First-principles data

crystal	space group	system	method	remark	result
amorphous HfO2 surface with OH at an areal density of 6.7 nm⁻²	-	N atom (in C8H25N4Zr; bonded to 2 C and Zr; one of 2 alike) of reacted Zr(NMe2)4 (turned into C8H25N4Zr (with H from the slab, on Hf and O)), coverage 0.84 per nm²	HSE06 ΔSCF on r2SCAN+rVV10 geometries	not checked against measurements; one small patch, and a learned potential made the glass; other products may be lower	N 1s binding energy shift with respect to N bound to 2 C and one Zr in gas-phase TDMAZr -0.39 eV
alpha-quartz silicon(IV) oxide	-	Si-site Ge complexed with O-site N, charge -1, atom: N with 1 Si at 1.63 Å and 1 Ge at 1.72 Å, part of the defect	HSE06 ΔSCF on r2SCAN geometries	such values missed their lab check	N 1s core-level shift with respect to N_O in the -1 charge state 0.55 eV
ordered Hf0.5Zr0.5O2	Pc, No. 7	O-site C complexed with O-site N, polar orthorhombic phase, Hf and Zr in alternate (001) planes, charge +1, on the O site with 2 Hf at 2.12 to 2.24 Å and 2 Zr at 2.15 to 2.26 Å and the O site with 2 Hf at 2.13 to 2.25 Å and 2 Zr at 2.13 to 2.26 Å, atom: N with 1 C at 1.32 Å, 2 Zr at 2.17 to 2.22 Å and 2 Hf at 2.39 to 2.71 Å, part of the defect	HSE06 ΔSCF on r2SCAN geometries	such values missed their lab check	N 1s core-level shift with respect to N_O in the -1 charge state 2.89 eV
BN	F-43m	vacancy of B next to interstitial H, charge -2, atom: N with 3 B at 1.47 to 1.48 Å, 1.7 Å from the defect	HSE06 ΔSCF on r2SCAN geometries	such values missed their lab check	N 1s core-level binding energy shift from the defect-free crystal -3.54 eV
bare Ru(0001) slab	-	N atom (bonded to N and C, and to 2 Ru of the surface) of intact adsorbed benzotriazole, coverage 0.99 per nm²	RPBE ΔSCF on r2SCAN+rVV10 geometries	not checked against measurements	core-level N 1s binding-energy shift (relative to N bonded to N and C in gaseous benzotriazole, after adding the adsorbate-free surface's work function) -1.30 eV
Si(100)-(2×1), with one Cl on each dimer atom	-	N atom (bonded to 2 H and C, and to Si of the surface; donating an H bond to Cl) of intact adsorbed BuNH2, coverage 0.85 per nm²	HSE06 ΔSCF on r2SCAN+rVV10 geometries	not checked against measurements	core-level N 1s binding-energy shift (relative to N bonded to 2 H and C in gaseous BuNH2) 1.51 eV
InGaZnO4	P2/m	Al on Zn's site next to N on O's site, Ga and Zn ordered in rows, charge 0, on the O site with 2 Ga at 1.89 to 1.90 Å and 2 Zn at 1.99 to 2.34 Å, atom: N with 2 Ga at 1.89 Å, 1 Zn at 1.95 Å and 1 Al at 1.99 Å, part of the defect	PBEsol ΔSCF on r2SCAN geometries	such values missed their lab check	N 1s core-level shift with respect to N_O in the -1 charge state 0.70 eV
wurtzite GaN	P63mc	interstitial H next to interstitial N, charge 0, atom: N with 1 H at 1.03 Å, 1 N at 1.44 Å and 2 Ga at 1.91 Å, part of the defect	HSE06 ΔSCF on r2SCAN geometries	such values missed their lab check	N 1s core-level binding energy shift from the defect-free crystal 1.63 eV
carbon	Fd-3m, No. 227	nitrogen-vacancy (NV) center, charge +1, atom: N with 3 C at 1.48 Å, part of the defect	HSE06 ΔSCF on r2SCAN geometries	such values missed their lab check	N 1s core-level shift with respect to N_C in the +1 charge state -3.31 eV
β-Si3N4	P63/m	interstitial H, charge +1, atom: N with 1 H at 1.08 Å and 3 Si at 1.83 Å, 1.1 Å from the defect	PBEsol ΔSCF on r2SCAN geometries	such values missed their lab check	N 1s binding energy shift with respect to the corresponding site in the pristine bulk 2.11 eV; N 1s core-level binding energy shift relative to the average over N sites in the perfect crystal 1.83 eV
GaN with Si3N4 films on its polar faces	-	N atom (bonded to 2 Si at 1.74 to 1.76 Å and 1 Ga at 1.90 Å; 3.0 Å from the defect's centre; 1.1 Å into the amorphous Si3N4 from the interface at the Ga face (0001) of GaN) at an N vacancy (charge +1; 1.4 Å into the GaN from the interface at the Ga face (0001) of GaN) in a stack	r2SCAN ΔSCF on HSE06 geometries	atoms' shifts narrowly missed their lab check; one small model of the interface	ΔE_B(N 1s) relative to the same atom in the defect-free system 0.44 eV
pseudomorphic Al0.25Ga0.75N on GaN(0001)	-	N atom (bonded to 1 H at 1.01 Å and 3 Ga at 1.95 Å; bonded to the added H; 3.7 Å into the Al0.25Ga0.75N from the interface at the Ga face (0001) of GaN) at interstitial H (charge +1; 2.7 Å into the Al0.25Ga0.75N from the interface at the Ga face (0001) of GaN) in a stack	PBEsol ΔSCF on HSE06 geometries	atoms' shifts narrowly missed their lab check; one small model of the interface; the alloy is an ordered stand-in; includes this model's interface dipole	N 1s CLS vs. the mean BE in the defect-free GaN interior 1.04 eV; initial-state part of ΔE_B(N 1s) w.r.t. the mean E_B of interior sites in GaN with the defect absent 0.63 eV; core-hole relaxation part of the N 1s chemical shift with respect to the mean line inside the defect-free GaN 0.41 eV
SiO2/Si3N4 (model 2)	-	N atom (bonded to 3 Si at 1.71 to 1.74 Å; 1.7 Å from the defect's centre; 0.4 Å into the amorphous Si3N4 from the interface) at a Si dangling bond (backed by three N) (charge +1; 2.0 Å into the amorphous Si3N4 from the interface) in a stack	HSE06 ΔSCF	atoms' shifts narrowly missed their lab check; one small model of the interface	N 1s binding energy shift relative to the average inside the defect-free amorphous Si3N4 1.67 eV
4H-carborundum	P63mc, No. 186	C self-interstitial complexed with N in an interstitial position, 4H polytype, charge -1, on the C site with 4 Si at 1.89 Å, atom: N with 1 C at 1.45 Å and 2 Si at 1.65 to 1.71 Å, part of the defect	HSE06 ΔSCF on r2SCAN geometries	such values missed their lab check	N 1s core-level shift with respect to N_C in the +1 charge state -2.88 eV
monoclinic ZrO2(-111) hydroxylated to 4.5 bridged OH groups/nm²	-	N atom (in C6H18N3O3Zr; bonded to 2 C and Zr) of the adsorbed product of the step O-Zr(NMe2)3* + O3 → O-Zr(NMe2)2(NMeCH2-OOOH)* (earlier: Zr(NMe2)4 binds at O-H and loses NMe2 as HNMe2), coverage 0.75 per nm²	PBEsol ΔSCF on r2SCAN+rVV10 geometries	not checked against measurements; the product may have lower forms	N 1s binding energy shift with respect to N bound to 2 C and one Zr in gas-phase TDMAZr -0.47 eV
amorphous Al2O3 with 7.2 OH per nm²	-	N atom (in NH2; bonded to 2 H, and to O of the surface; accepting an H bond from O) of reacted NH (turned into NH2 (with H from the slab, on O)), coverage 0.90 per nm²	PBEsol ΔSCF on r2SCAN+rVV10 geometries	not checked against measurements; one small patch, and a learned potential made the glass; the surface is metastable, as it has a lower form; other products may be lower	nitrogen 1s core-electron binding energy shift (ΔCEBE) from N bonded to 3 H in gaseous NH3 0.47 eV